Calculated properties

formula & system & theory & remark & molecular ΔE$_{ads}$ (negative for binding) [eV] \\
\hline
a-SiO$_2$ (4.1 OH/nm²) & tricarbonyl(2,3-dimethylbutadiene)ruthenium adsorbed on a full inhibitor layer of trimethoxy(propyl)silane (bound by Si(nPr)(OMe)3 + H* → SiC5H13O2* + CH4O; 2.8 per nm²), less one molecule per cell,, cell footprint 1.45 nm² & r2SCAN+rVV10 & not checked against measurements; one patch of a glass that a learned potential made; the slab has a lower form & -0.90 \\
TiN(111), with a full layer of O in the places of the next N, and H on one O in three, carrying the product of O-H* + RuO4 → O* and (RuO4·H)* & H2 adsorbed, cell footprint 0.93 nm² & optB88-vdW//r2SCAN+rVV10 & not checked against measurements; a structure isn't fully relaxed; includes a rearrangement of the surface; the adsorbed molecule has a nearly broken bond; the reference surface relaxed to a lower form & -0.95 \\
a-HfO$_2$ (6.7 OH/nm²) & bis(ethylcyclopentadienyl)ruthenium adsorbed, cell footprint 1.19 nm² & HSE06-D3(BJ)//r2SCAN+rVV10 & not checked against measurements; crowded by its periodic images; one patch of a glass that a learned potential made & -1.65 \\
bare W(110) & Hf(NO3)4 adsorbed on a full inhibitor layer of acetic acid (bound by AcOH → C2H3O2* + ½ H2; 7.4 per nm²), 1.48 nm² cell & r2SCAN+rVV10 & not checked against measurements; the adsorbed precursor is ionized, so this holds only at about one per cell & -0.93 \\
amorphous TiO$_2$ slab with a surface OH density of 4.1 nm⁻² after a single ligand exchange between Ru(EtCp)2 and O-H* giving O-Ru(EtCp)* and HEtCp & H2 adsorbed, cell footprint 1.46 nm² & HSE06-D3(BJ)//r2SCAN+rVV10 & not checked against measurements; includes a rearrangement of the surface; one patch of a glass that a learned potential made; the adsorbed molecule has a nearly broken bond & -0.43 \\
Mo(110) (clean surface) & Mo(CO)6 adsorbed on a full inhibitor layer of hexafluoroacetylacetone (enol) (bound by Hhfac → C5HO2F6* + ½ H2; 2.6 per nm²), less one molecule per cell,, cell footprint 1.54 nm² & optB88-vdW//r2SCAN+rVV10 & not checked against measurements & -1.02 \\
NH$_2$/NH-terminated amorphous Si$_3$N$_4$ (4.3 NH$_2$/nm², 4.3 NH/nm²) & bis(ethylbenzene)molybdenum adsorbed on a full inhibitor layer of acetic acid (bound by AcOH + NH2* → C2H3O2* + NH3; 4.3 per nm²), cell footprint 1.16 nm² & rev-vdW-DF2//r2SCAN+rVV10 & not checked against measurements; crowded by its periodic images; one patch of a glass that a learned potential made; the slab has a lower form & -0.83 \\
a-Al$_2$O$_3$ (7.2 OH/nm²) & tetrakis(dimethylamido)titanium adsorbed, cell footprint 1.11 nm² & HSE06-D3(BJ)//r2SCAN+rVV10 & not checked against measurements; one patch of a glass that a learned potential made; the slab has a lower form & -1.57 \\
Cu(111) (clean surface) & HfCl4 adsorbed on a full inhibitor layer of (dimethylamino)dimethyl(octyl)silane (bound by SiMe2(nOct)(NMe2) → SiC12H28N* + ½ H2; 1.3 per nm²), cell footprint 1.48 nm² & r2SCAN+rVV10 & not checked against measurements & -0.43 \\
Mo native oxide, modeled as a-MoO$_3$ with 4.1 OH/nm² & MoO2Cl2 adsorbed on a full inhibitor layer of butylphosphonic acid (bound by BuPO3H2 + OH* → PC4H10O3* + H2O; 3.4 per nm²), cell footprint 1.46 nm² & HSE06-D3(BJ)//r2SCAN+rVV10 & not checked against measurements; one patch of a glass that a learned potential made & -0.71 \\
Ru(0001) (clean surface) & isopropoxodimethylaluminium adsorbed on a full inhibitor layer of (dimethylamino)trimethylsilane (bound by SiMe3(NMe2) → SiC5H14N* + ½ H2; 1.9 per nm²), cell footprint 1.57 nm² & optB88-vdW//r2SCAN+rVV10 & not checked against measurements; the inhibitors move aside, over an unknown barrier & -1.13 \\
Si(100)-(2×1), with one Cl on each dimer atom & GeCl4 adsorbed, 1.18 nm² cell & optB88-vdW//r2SCAN+rVV10 & not checked against measurements & -0.40 \\
OH-terminated a-WO$_3$ (4.1 OH/nm²) as a model for tungsten native oxide & MoO2Br2 adsorbed, cell footprint 1.46 nm² & ωB97M-V//r2SCAN+rVV10 & not checked against measurements; one patch of a glass that a learned potential made & -0.77 \\